Calculated properties

formula	case	theory	remark	result
clean, dimerized Si0.5Ge0.5(100) with p(2x2) dimer buckling	C atom (bonded to O, and to Si of the surface) of intact adsorbed CO, at a coverage of 0.82/nm²	HSE06 ΔSCF on r²SCAN+rVV10 geometries	one random arrangement of the alloy; less sure, as electrons probably drifted into a level that the hole pulls down	core-level C 1s binding energy (from the vacuum level of the adsorbate-free surface, calibrated to one measured line) 292.06 eV
hydroxylated (-111) surface of monoclinic HfO2 with 2.3 terminal and 2.3 bridging OH groups per nm²	C atom (bonded to N and 3 C; one of 2 alike) of intact adsorbed Mo(NtBu)2(NMe2)2, at a coverage of 0.57/nm²	r²SCAN ΔSCF on r²SCAN+rVV10 geometries	its lab check passed, but had no case like this	core-level C 1s binding energy (from the vacuum level of the adsorbate-free surface, calibrated to one measured line) 290.94 eV
hydroxylated monoclinic ZrO2 (-111) facet with 4.5 μ-OH groups per nm²	C atom (bonded to 3 H and C) of intact adsorbed MeCHO, at a coverage of 0.75/nm²	PBEsol ΔSCF on r²SCAN+rVV10 geometries	its lab check passed, but had no case like this; a bond of the surface opens	core-level C 1s binding energy (from the vacuum level of the adsorbate-free surface, calibrated to one measured line) 289.90 eV
hydroxylated α-Al2O3(0001), with 15.3 bridging OH per nm²	C atom (in a molecule with no bond to the surface; bonded to 2 N) of intact adsorbed 1,3-dimethylimidazol-2-ylidene, coverage 0.73 per nm²	r²SCAN ΔSCF on r²SCAN+rVV10 geometries	-	core-level C 1s binding energy (from the vacuum level of the adsorbate-free surface, calibrated to one measured line) 289.82 eV
bare h-La2O3(0001)	C atom (in C4F3; bonded to 2 C, and to La of the surface) of reacted hexafluorobutadiene (split into 3 × F (on La) and C4F3 (on La and O)), at a coverage of 0.83/nm²	PBEsol ΔSCF on r²SCAN+rVV10 geometries	its lab check passed, but had no case like this; other products may be lower; a little less sure, as it converged slowly	core-level C 1s binding energy (from the vacuum level of the adsorbate-free surface, calibrated to one measured line) 289.21 eV
pristine anatase TiO2(101)	C atom (bonded to 2 O and C) of intact adsorbed CF3COOH, at a coverage of 0.86/nm²	PBEsol ΔSCF on r²SCAN+rVV10 geometries	its lab check passed, but had no case like this; less sure, as electrons probably drifted into a level that the hole pulls down	core-level C 1s binding energy (from the vacuum level of the adsorbate-free surface, calibrated to one measured line) 294.82 eV
Ru(0001) with 1 ML of H in fcc sites	C atom (in a molecule with no bond to the surface; bonded to 3 H and Si; one of 3 alike) of intact adsorbed trimethyl(pyrrolidino)silane, at a coverage of 0.99/nm²	RPBE ΔSCF on r²SCAN+rVV10 geometries	its lab check passed, but had no case like this; the hole is probably overscreened in this small cell	core-level C 1s binding energy (from the Fermi level, calibrated to one measured line) 283.84 eV
amorphous SiO2 after drying, with 1.4 free OH/nm² and exposed, strained Si centers	C atom (bonded to H, 2 C and Ru; one of 9 alike) of intact adsorbed (benzene)(1,3-cyclohexadiene)ruthenium, at a coverage of 0.69/nm²	r²SCAN ΔSCF on r²SCAN+rVV10 geometries	its lab check passed, but had no case like this; one small patch, and a learned potential made the glass; the surface is metastable, as it has a lower form	core-level C 1s binding energy (from the vacuum level of the adsorbate-free surface, calibrated to one measured line) 292.17 eV
a-Si2N2O whose surface holds 1.7 NH2, 3.4 OH and 3.4 NH per nm²	C atom (bonded to 3 H and Ga; one of 3 alike) of intact adsorbed GaMe3, at a coverage of 0.85/nm²	HSE06 ΔSCF on r²SCAN+rVV10 geometries	its lab check passed, but had no case like this; one small patch, and a learned potential made the glass; the surface is metastable, as it has a lower form	core-level C 1s binding energy (from the vacuum level of the adsorbate-free surface, calibrated to one measured line) 288.19 eV
fluorinated wurtzite ZnO(10-10) with 11.9 F per nm²	C atom (bonded to 2 H, O and C) of intact adsorbed EtOH, at a coverage of 0.75/nm²	HSE06 ΔSCF on r²SCAN+rVV10 geometries	its lab check passed, but had no case like this; the surface is metastable, as it has a lower form	core-level C 1s binding energy (from the vacuum level of the adsorbate-free surface, calibrated to one measured line) 292.57 eV
bare Cu(111) slab	C atom (bonded to 3 H and N; one of 8 alike) of intact adsorbed Ge(NMe2)4, at a coverage of 1.14/nm²	r²SCAN ΔSCF on r²SCAN+rVV10 geometries	its lab check passed, but had no case like this; the hole is probably overscreened in this small cell	core-level C 1s binding energy (from the Fermi level, calibrated to one measured line) 285.82 eV
Ge(100)-(2×1) with one OH and one H coadsorbed on each dimer in a non-alternating arrangement along the row	C atom (in C2H6Ga; bonded to 3 H and Ga; one of 2 alike) of the adsorbed product of the step O-H* + GaMe3 → O-GaMe2* + CH4, at a coverage of 0.78/nm²	HSE06 ΔSCF on r²SCAN+rVV10 geometries	its lab check passed, but had no case like this; the product may have lower forms	core-level C 1s binding energy (from the vacuum level of the adsorbate-free surface, calibrated to one measured line) 288.35 eV
clean TiN(100)	C atom (in C5H5Ni; bonded to H, 2 C and Ni; one of 5 alike) of reacted NiCp2 (split into C5H5Ni (on N) and C5H5 (on Ti)), at a coverage of 0.86/nm²	PBEsol ΔSCF on r²SCAN+rVV10 geometries	its lab check passed, but had no case like this; other products may be lower	core-level C 1s binding energy (from the Fermi level, calibrated to one measured line) 284.90 eV
Ir(111), with a quarter layer of O in fcc hollows (2×2)	C atom (bonded to O and Co, and to Ir of the surface; one of 2 alike) of intact adsorbed dicobalt hexacarbonyl tert-butylacetylene, coverage 0.98 per nm²	PBEsol ΔSCF on r²SCAN+rVV10 geometries	its lab check passed, but had no case like this; at best metastable, as a reacted form is lower	core-level C 1s binding energy (from the Fermi level, calibrated to one measured line) 285.82 eV
bare cubic TaN(100), distorted	C atom (bonded to 2 H, C and Al, and to Ta of the surface; one of 2 alike) of intact adsorbed AlEt3, coverage 0.65 per nm²	RPBE ΔSCF on r²SCAN+rVV10 geometries	its lab check passed, but had no case like this; the thin slab distorts; the surface is metastable, as it has a lower form; the slab is probably too thin, so it may be 0.4 eV off	core-level C 1s binding energy (from the Fermi level, calibrated to one measured line) 284.70 eV
clean AlN(10-10)	C atom (in C9H17HfN2; bonded to 3 H and N; 2.7 Å above the adsorbate-free surface's top heavy atom; one of 2 alike) of reacted HfCp(NMe2)3 (split into C9H17HfN2 (on Al and N) and C2H6N (on Al)), at a coverage of 0.59/nm²	PBEsol ΔSCF on r²SCAN+rVV10 geometries	its lab check passed, but had no case like this; other products may be lower	core-level C 1s binding energy (from the vacuum level of the adsorbate-free surface, calibrated to one measured line) 290.35 eV
bare β-Si3N4 (0001) surface	C atom (in C2H5; bonded to 3 H and C; one of 2 alike) of reacted GaEt3 (split into C2H5Ga (on N) and 2 × C2H5 (on Si)), at a coverage of 0.67/nm²	PBEsol ΔSCF on r²SCAN+rVV10 geometries	its lab check passed, but had no case like this; the surface is metastable, as it has a lower form; other products may be lower	core-level C 1s binding energy (from the vacuum level of the adsorbate-free surface, calibrated to one measured line) 290.15 eV
Pt(111), with a quarter layer of O in fcc hollows (2×2)	C atom (in C5H5; bonded to H and 2 C; one of 2 alike) of the adsorbed product of the step RuCp2 → Ru(C5H5)* + C5H5*, coverage 0.94 per nm²	RPBE ΔSCF on r²SCAN+rVV10 geometries	its lab check passed, but had no case like this; the program warned about the relaxation's electronic state; the product may have lower forms	core-level C 1s binding energy (from the Fermi level, calibrated to one measured line) 283.47 eV
bare Al(111)	C atom (in CO; bonded to O, and to Al of the surface; one of 2 alike) of the adsorbed product of the step W(CO)5* → W(CO)4* + CO* (earlier: W(CO)6 dissociates at its bond to CO), coverage 0.91 per nm²	r²SCAN ΔSCF on r²SCAN+rVV10 geometries	its lab check passed, but had no case like this; the product may have lower forms	core-level C 1s binding energy (from the Fermi level, calibrated to one measured line) 285.79 eV
bare Co(0001) slab	C atom (bonded to 4 C) of intact adsorbed tBuCOOH, at a coverage of 1.19/nm²	RPBE ΔSCF on r²SCAN+rVV10 geometries	its lab check passed, but had no case like this; the hole is probably overscreened in this small cell; a charge-transfer final state, so the main line may lie higher	core-level C 1s binding energy (from the Fermi level, calibrated to one measured line) 286.14 eV
2×1-reconstructed Si(100) slab with both atoms of every dimer singly Cl-terminated	C atom (in C13H17HfO; bonded to H, 2 C and Hf; one of 8 alike) of reacted Hf(MeCp)2Me(OMe) (split into C13H17ClHfO (with Cl from the slab, with no bond to the surface) and CH3 (on Si)), at a coverage of 0.42/nm²	HSE06 ΔSCF on r²SCAN+rVV10 geometries	its lab check passed, but had no case like this; other products may be lower	core-level C 1s binding energy (from the vacuum level of the adsorbate-free surface, calibrated to one measured line) 289.43 eV
clean RuAl(110)	C atom (bonded to H and 2 C, and to Al of the surface) of intact adsorbed phenol, at a coverage of 1.00/nm²	PBEsol ΔSCF on r²SCAN+rVV10 geometries	its lab check passed, but had no case like this	core-level C 1s binding energy (from the Fermi level, calibrated to one measured line) 284.36 eV
bare Ti(0001) slab	C atom (in CHO2; bonded to H and 2 O, and to 2 Ti of the surface) of reacted HCOOH (split into CHO2 (on Ti) and H (on Ti)), at a coverage of 0.84/nm²	PBEsol ΔSCF on r²SCAN+rVV10 geometries	its lab check passed, but had no case like this; other products may be lower	core-level C 1s binding energy (from the Fermi level, calibrated to one measured line) 286.97 eV
bare bixbyite In2O3(111)	C atom (bonded to 3 H and C) of intact adsorbed EtSH, coverage 0.56 per nm²	r²SCAN ΔSCF on r²SCAN+rVV10 geometries	its lab check passed, but had no case like this; at best metastable, as a reacted form is lower	core-level C 1s binding energy (from the vacuum level of the adsorbate-free surface, calibrated to one measured line) 290.60 eV